DFT results

Within r²SCAN with HSE06 band edges, a film of PtBi on GaN(10-10) (remark: this method failed its lab check) is found to have an electron barrier of 1.36 eV and a hole barrier of 1.79 eV.
Within r2SCAN, a crystalline Lu3Mg/HfSiO4 stack (remark: a learned potential made the glass; this method failed its lab check) is found to have an effective work function of 3.600 eV.
Within HSE06 + SOC, In0.3125Al0.625Ga0.0625Sb/AlSb on GaSb(001) is found to have an electron barrier from the first layer into the second of 0.002 eV, a hole barrier from the first layer into the second of 0.259 eV, a calculated first layer's gap of 1.195 eV and a calculated second layer's gap of 1.456 eV.
trigonal GaPO4(10-12)/anti-Ruddlesden–Popper Ca4Bi2O(001) was studied in r²SCAN+rVV10 with HSE06 band edges, where its valence offset (film less substrate) equals -4.54 eV and its conduction offset (film less substrate) equals 1.25 eV.
Within HSE06 + SOC, the junction between GaAs0.375Sb0.625 and GaAs0.25Sb0.75 on InP(001) is found to have an electron barrier from the first layer into the second of 0.095 eV, a hole barrier from the first layer into the second of -0.109 eV, a calculated first layer's gap of 0.648 eV and a calculated second layer's gap of 0.634 eV.
Within a dielectric-dependent hybrid + SOC, the junction between β-Al0.75In0.5Ga0.75O3 and β-Al1.25Ga0.75O3 on β-Ga2O3(010) (remark: this method failed a lab check: barrier for holes) is found to have a hole barrier from the first layer into the second of 0.104 eV.
a film of Pt3Zn on 3C-SiC(100) was studied in r²SCAN with HSE06 band edges (remark: this method failed its lab check), where its electron barrier equals 0.72 eV and its hole barrier equals 1.50 eV.
Within dielectric-dependent PBE0, the GeSiO4/GaN interface (remark: a learned potential made the glass) is found to have a calculated insulator gap of 8.216 eV.
the junction between β-Al0.5Ga1.5O3 and β-AlIn0.5Ga0.5O3 on β-AlIn0.5Ga0.5O3(010) was studied in a dielectric-dependent hybrid + SOC, where its electron barrier from the first layer into the second equals -0.366 eV, its calculated first layer's gap equals 5.328 eV and its calculated second layer's gap equals 5.136 eV.
the junction between In0.875Al0.125As0.3125P0.6875 and Zn0.4375Cd0.3125Mg0.25Se on InP(110) was studied in HSE06 + SOC, where its hole barrier from the first layer into the second equals 0.764 eV, its calculated first layer's gap equals 1.289 eV and its calculated second layer's gap equals 2.163 eV.
amorphous Y0.7Sm0.3O1.5 on GaAs was studied in dielectric-dependent PBE0 (remark: a learned potential made the glass; this method failed its lab check; 4f levels left out), where its calculated insulator gap equals 5.576 eV.
Within r²SCAN with HSE06 band edges, a film of ZrNi on α-Ga2O3(11-20) (remark: this method failed its lab check) is found to have an electron barrier of 0.14 eV and a hole barrier of 4.48 eV.